Calculated properties

According to DD-r2SCAN, Be on Ga's site next to Sn on Ga's site in β-Ga2O3 [C2/m] (in its lowest form at each charge) (remark: the supercell may bias an open shell's anisotropy; not checked against measurements) has a biaxial strain coefficient of the formation energy ((001) plane, tensile strain positive) in charge state +1, Fermi energy at the valence-band maximum of 46 meV/% and a first derivative of the defect formation energy with respect to tensile strain, [100] uniaxial stress, q = +1, Fermi level pinned at the top of the valence band of 17 meV/%.
According to LAK on r2SCAN geometries, an O atom (bonded to 2 In and 1 Ga at 1.84 to 2.18 Å) in amorphous indium-gallium oxide (1:2 In:Ga) (undefected host, quenched structure no. 8) (remark: such values missed their lab check; a learned potential made the glass) has a ¹⁷O NMR quadrupolar coupling parameter C_Q of 5.49 MHz.
According to r2SCAN on HSE06 geometries, Ge on Al's site next to Sc on Al's site in wurtzite AlN [P63mc] (charge 0, spin 1/2, about C1 symmetry, nucleus: Sc with 4 N at 2.05 to 2.10 Å, part of the defect, 2.86 Å from the atom with the most spin) (remark: this charge is never the stable one) has a Voronoi spin population of the atom of 0.195 electrons.
According to LAK with a full core hole on r2SCAN geometries, an O atom (neighbours Ga at 1.86 Å (which has 4 O), Ga at 1.91 Å (4 O), In at 2.10 Å (5 O); 1.48 Å from the defect) at an O vacancy (charge +2; the missing O was bonded to 1 In and 2 Ga; nearest metals Ga at 1.9 Å, In at 2.0 Å, Ga at 2.2 Å, In at 2.9 Å and Ga at 3.6 Å) in a-InGaZnO (In:Ga:Zn = 2:3:1) (convolved with a 1 eV broadening function, energies calibrated on the observed peak of ZnO) (remark: such values missed their lab check; a learned potential made the glass; includes a lasting rearrangement of the glass) has an O K-edge onset energy (σ = 0.25 Mb) of 532.37 eV, an O K-edge absorption centroid position in the 528–548 eV window of 538.64 eV, an oxygen K-edge absorption peak energy (1st of 4 peaks) of 533.6 eV, an O K-edge NEXAFS peak energy (2nd peak out of 4) of 535.7 eV, an O K-edge XAS peak energy E$_{peak}$ (3rd of 4) of 540.6 eV and an O K-edge NEXAFS peak position (4th of 4) of 546.1 eV.
According to r2SCAN with a full core hole, an O atom (neighbours Zn at 2.07 Å (which has 3 O), Zn at 2.11 Å (5 O), Zn at 2.11 Å (4 O), Zn at 2.14 Å (4 O), In at 2.24 Å (6 O); 2.58 Å from the defect) at an O vacancy (charge 0; the missing O was bonded to 4 Zn; nearest metals Zn at 1.7 Å, Zn at 1.7 Å, Zn at 1.8 Å, Zn at 2.4 Å and Zn at 3.2 Å) in amorphous indium-zinc oxide (1:5 In:Zn) (convolved with a 1 eV broadening function, energies calibrated on the observed peak of ZnO) (remark: such values missed their lab check; a learned potential made the glass) has an O K-edge onset energy (σ = 0.25 Mb) of 531.94 eV, an O K-edge absorption centroid position in the 528–548 eV window of 538.23 eV, an oxygen K-edge absorption peak energy (1st of 2 peaks) of 533.9 eV and an O K-edge NEXAFS peak energy (2nd peak out of 2) of 536.9 eV.
At the transition-state theory with Eckart tunneling on ωB97M-V//ωB97X-D3(BJ) level, the gas-phase oxidative addition Rh(C2H4)2(acac) + Si2H6 → Rh(C2H4)2(SiH3)2(acac) (acac: acetylacetonate) (remark: this method missed its lab check on rates; may be far slower at low pressure) shows a common logarithm of the limiting high-pressure reaction probability per collision at 100 °C of -13.2, a common logarithm of the limiting high-pressure reaction probability per collision at 200 °C of -11.6, a common logarithm of the limiting high-pressure reaction probability per collision at 300 °C of -10.5 and a common logarithm of the limiting high-pressure reaction probability per collision at 400 °C of -9.8.
At the DD-PBE0 on r2SCAN geometries level, an extra Mn atom in hydrogenated amorphous silicon carbonitride (SiCN:H) with 39% H (mean over cells' lowest sites) (remark: not checked against measurements; the glass is a bond-switching model) shows a charge-state transition level (+2/0) referenced to the VBM of 2.28 eV.
At the transition-state theory on rev-vdW-DF2//r2SCAN+rVV10 level, the reaction O-H* + Si2Cl6 → O-Si(SiCl3)Cl2* + HCl (first ligand exchange; SiCl3 = trichlorosilyl) on amorphous InGaZnO4 with 6.9 OH per nm² (1.16 nm² cell) (remark: r2SCAN+rVV10 missed its lab check on barriers; a barrierless path may exist; a higher saddle may lie on the way; a lower path may exist; a more strongly bound state lies off this path; one patch of a glass that a learned potential made) shows a lg(k/s⁻¹), adsorbed state → TS, at 100 °C of 4.1, a lg(k/s⁻¹), adsorbed state → TS, at 200 °C of 6.0, a lg(k/s⁻¹), adsorbed state → TS, at 300 °C of 7.2 and a lg(k/s⁻¹), adsorbed state → TS, at 400 °C of 8.1.